First-principles data

* CaAgP (space group Pnma, no. 62): DFT (r2SCAN) one-dimensional rms displacement of Ca atoms at 298 K 0.090 Å, one-dimensional rms displacement of Ag atoms at 298 K 0.115 Å, one-dimensional rms displacement of P atoms at 298 K 0.085 Å
* Sr2RhF7 (space group P2_1/c, no. 14): DFT (r2SCAN) one-dimensional rms displacement of Sr atoms at 298 K 0.100 Å, one-dimensional rms displacement of Rh atoms at 298 K 0.082 Å, one-dimensional rms displacement of F atoms at 298 K 0.119 Å
* MgCdO2 (space group R-3m): DFT (r2SCAN) one-dimensional rms displacement of Mg atoms at 298 K 0.073 Å, one-dimensional rms displacement of Cd atoms at 298 K 0.070 Å, one-dimensional rms displacement of O atoms at 298 K 0.075 Å
* Sm4O4Se3 (space group Amm2, no. 38): DFT (r2SCAN) one-dimensional rms displacement of Sm atoms at 298 K 0.074 Å, one-dimensional rms displacement of O atoms at 298 K 0.081 Å, one-dimensional rms displacement of Se atoms at 298 K 0.101 Å
* indium monosulfide (space group R3m, no. 160): r²SCAN+rVV10 one-dimensional rms displacement of In atoms at 298 K 0.118 Å, one-dimensional rms displacement of S atoms at 298 K 0.114 Å
* MgP2 (space group Pna2_1, no. 33): DFT (r2SCAN) one-dimensional rms displacement of Mg atoms at 298 K 0.110 Å, one-dimensional rms displacement of P atoms at 298 K 0.102 Å
* CaAsP (space group Pm, no. 6): DFT (r2SCAN) one-dimensional rms displacement of Ca atoms at 298 K 0.099 Å, one-dimensional rms displacement of As atoms at 298 K 0.096 Å, one-dimensional rms displacement of P atoms at 298 K 0.099 Å
* La3AlCrS7 (space group P2_1, no. 4): DFT (r2SCAN) one-dimensional rms displacement of La atoms at 298 K 0.094 Å, one-dimensional rms displacement of Al atoms at 298 K 0.092 Å, one-dimensional rms displacement of Cr atoms at 298 K 0.099 Å, one-dimensional rms displacement of S atoms at 298 K 0.097 Å
* Ca2LuNbO6 (space group P21/c): DFT (r2SCAN) one-dimensional rms displacement of Ca atoms at 298 K 0.087 Å, one-dimensional rms displacement of Lu atoms at 298 K 0.063 Å, one-dimensional rms displacement of Nb atoms at 298 K 0.058 Å, one-dimensional rms displacement of O atoms at 298 K 0.086 Å
* YRh2B2C (space group I4/mmm): DFT (r2SCAN) one-dimensional rms displacement of Y atoms at 298 K 0.088 Å, one-dimensional rms displacement of Rh atoms at 298 K 0.065 Å, one-dimensional rms displacement of B atoms at 298 K 0.079 Å, one-dimensional rms displacement of C atoms at 298 K 0.080 Å
* Sr4SnSe5 (space group I4, no. 79): r²SCAN+rVV10 one-dimensional rms displacement of Sr atoms at 298 K 0.102 Å, one-dimensional rms displacement of Sn atoms at 298 K 0.127 Å, one-dimensional rms displacement of Se atoms at 298 K 0.104 Å
* ZnMnAlS4 (space group Imma, no. 74): DFT (r2SCAN) one-dimensional rms displacement of Zn atoms at 298 K 0.097 Å, one-dimensional rms displacement of Mn atoms at 298 K 0.088 Å, one-dimensional rms displacement of Al atoms at 298 K 0.094 Å, one-dimensional rms displacement of S atoms at 298 K 0.090 Å
* LiCdPO4 (space group Pna2_1, no. 33): DFT (r2SCAN) one-dimensional rms displacement of Li atoms at 298 K 0.149 Å, one-dimensional rms displacement of Cd atoms at 298 K 0.087 Å, one-dimensional rms displacement of P atoms at 298 K 0.078 Å, one-dimensional rms displacement of O atoms at 298 K 0.099 Å
* Ho2CuB4O10 (space group P2_1/c, no. 14): DFT (r2SCAN) one-dimensional rms displacement of Ho atoms at 298 K 0.058 Å, one-dimensional rms displacement of Cu atoms at 298 K 0.067 Å, one-dimensional rms displacement of B atoms at 298 K 0.060 Å, one-dimensional rms displacement of O atoms at 298 K 0.065 Å
* Mg2VN3 (space group Cmc21): DFT (r2SCAN) one-dimensional rms displacement of Mg atoms at 298 K 0.082 Å, one-dimensional rms displacement of V atoms at 298 K 0.062 Å, one-dimensional rms displacement of N atoms at 298 K 0.078 Å
* Cs3In2Cl9 (space group R-3c): r²SCAN+rVV10 one-dimensional rms displacement of Cs atoms at 298 K 0.161 Å, one-dimensional rms displacement of In atoms at 298 K 0.129 Å, one-dimensional rms displacement of Cl atoms at 298 K 0.153 Å
* CsMnF4·2H2O (space group C2/c, no. 15): r²SCAN+U one-dimensional rms displacement of Cs atoms at 298 K 0.165 Å, one-dimensional rms displacement of Mn atoms at 298 K 0.129 Å, one-dimensional rms displacement of O atoms at 298 K 0.168 Å, one-dimensional rms displacement of H atoms at 298 K 0.192 Å, one-dimensional rms displacement of F atoms at 298 K 0.166 Å
* MgGa2SnN4 (space group I-42m, no. 121): DFT (r2SCAN) one-dimensional rms displacement of Mg atoms at 298 K 0.070 Å, one-dimensional rms displacement of Ga atoms at 298 K 0.063 Å, one-dimensional rms displacement of Sn atoms at 298 K 0.061 Å, one-dimensional rms displacement of N atoms at 298 K 0.068 Å
* KLiS (space group P4/nmm, no. 129): DFT (r2SCAN) one-dimensional rms displacement of K atoms at 298 K 0.132 Å, one-dimensional rms displacement of Li atoms at 298 K 0.131 Å, one-dimensional rms displacement of S atoms at 298 K 0.108 Å
* BaNi2S4 (space group P21/m): DFT (r2SCAN) one-dimensional rms displacement of Ba atoms at 298 K 0.105 Å, one-dimensional rms displacement of Ni atoms at 298 K 0.087 Å, one-dimensional rms displacement of S atoms at 298 K 0.093 Å
* BaP3 (space group C2/m, no. 12): DFT (r2SCAN) one-dimensional rms displacement of Ba atoms at 298 K 0.108 Å, one-dimensional rms displacement of P atoms at 298 K 0.102 Å
* Co4SnS8 (space group F-43m): DFT (r2SCAN) one-dimensional rms displacement of Co atoms at 298 K 0.072 Å, one-dimensional rms displacement of Sn atoms at 298 K 0.077 Å, one-dimensional rms displacement of S atoms at 298 K 0.080 Å
* Ag2BeSnS4 (space group I-4, no. 82): DFT (r2SCAN) one-dimensional rms displacement of Ag atoms at 298 K 0.165 Å, one-dimensional rms displacement of Be atoms at 298 K 0.113 Å, one-dimensional rms displacement of Sn atoms at 298 K 0.101 Å, one-dimensional rms displacement of S atoms at 298 K 0.112 Å
* magnesium molybdate (space group Cmcm, no. 63): DFT (r2SCAN) one-dimensional rms displacement of Mg atoms at 298 K 0.083 Å, one-dimensional rms displacement of Mo atoms at 298 K 0.072 Å, one-dimensional rms displacement of O atoms at 298 K 0.094 Å
* Ag2CdSiSe2S2 (space group Fmm2, no. 42): DFT (r2SCAN) one-dimensional rms displacement of Ag atoms at 298 K 0.200 Å, one-dimensional rms displacement of Cd atoms at 298 K 0.150 Å, one-dimensional rms displacement of Si atoms at 298 K 0.106 Å, one-dimensional rms displacement of Se atoms at 298 K 0.137 Å, one-dimensional rms displacement of S atoms at 298 K 0.131 Å
* LiUO2(PO4)·4H2O (space group P4/n, no. 85): r²SCAN+rVV10 one-dimensional rms displacement of Li atoms at 298 K 0.148 Å, one-dimensional rms displacement of U atoms at 298 K 0.096 Å, one-dimensional rms displacement of H atoms at 298 K 0.191 Å, one-dimensional rms displacement of P atoms at 298 K 0.100 Å, one-dimensional rms displacement of O atoms at 298 K 0.138 Å
* Ca2MgSe3 (space group Immm): DFT (r2SCAN) one-dimensional rms displacement of Ca atoms at 298 K 0.096 Å, one-dimensional rms displacement of Mg atoms at 298 K 0.138 Å, one-dimensional rms displacement of Se atoms at 298 K 0.094 Å
* MnGaAlSe4 (space group I-4, no. 82): r²SCAN+rVV10 one-dimensional rms displacement of Mn atoms at 298 K 0.117 Å, one-dimensional rms displacement of Ga atoms at 298 K 0.103 Å, one-dimensional rms displacement of Al atoms at 298 K 0.106 Å, one-dimensional rms displacement of Se atoms at 298 K 0.106 Å
* SrLaAgSe3 (space group Pnma, no. 62): r²SCAN+rVV10 one-dimensional rms displacement of Ag atoms at 298 K 0.123 Å, one-dimensional rms displacement of Sr atoms at 298 K 0.116 Å, one-dimensional rms displacement of La atoms at 298 K 0.094 Å, one-dimensional rms displacement of Se atoms at 298 K 0.102 Å
* stannite copper cadmium germanium selenide: DFT (r2SCAN) one-dimensional rms displacement of Cu atoms at 298 K 0.137 Å, one-dimensional rms displacement of Cd atoms at 298 K 0.130 Å, one-dimensional rms displacement of Ge atoms at 298 K 0.095 Å, one-dimensional rms displacement of Se atoms at 298 K 0.104 Å
* Cu5O2(AsO4)2 (space group P-1): DFT (r2SCAN) one-dimensional rms displacement of Cu atoms at 298 K 0.099 Å, one-dimensional rms displacement of As atoms at 298 K 0.075 Å, one-dimensional rms displacement of O atoms at 298 K 0.098 Å
* La3AgGeTe7 (space group P6_3, no. 173): r²SCAN+rVV10 one-dimensional rms displacement of Ag atoms at 298 K 0.153 Å, one-dimensional rms displacement of La atoms at 298 K 0.101 Å, one-dimensional rms displacement of Ge atoms at 298 K 0.103 Å, one-dimensional rms displacement of Te atoms at 298 K 0.104 Å